First-principles data

When trigonal WTiP2 (P-3m1) is calculated with HISS (remark: without LO-TO splitting), the highest zone-center phonon frequency is 441 cm⁻¹. We ran r²SCAN on monoclinic SnSc4O8 (C2/m) (remark: without LO-TO splitting) and found that its highest zone-center phonon frequency is 757 cm⁻¹. When monoclinic ZnAuPd (Cm) (under biaxial strain of -0.75% in the (001) plane) is calculated with r²SCAN (remark: without LO-TO splitting), the highest zone-center phonon frequency is 192 cm⁻¹. When monoclinic NbCuO3 (C2/m) is calculated with r²SCAN (remark: without LO-TO splitting), the highest zone-center phonon frequency is 884 cm⁻¹. When cubic In2FeMn (Fm-3m) is calculated with GGA-PBEsol (remark: without LO-TO splitting), the highest zone-center phonon frequency is 208 cm⁻¹. We ran PET-MAD-S 1.6 (machine-learned potential) on cubic W5Nb3 (Im-3m) (remark: without LO-TO splitting) and found that its highest zone-center phonon frequency is 223 cm⁻¹. We ran r²SCAN on tetragonal AlGaBaSe4 (P4/nbm) (under biaxial strain of -1.5% in the (001) plane) (remark: without LO-TO splitting) and found that its highest zone-center phonon frequency is 397 cm⁻¹. We ran r²SCAN on monoclinic InWO4 (P2_1/c) ([100] axis strained uniaxially by -2.4%) (remark: without LO-TO splitting) and found that its highest zone-center phonon frequency is 751 cm⁻¹.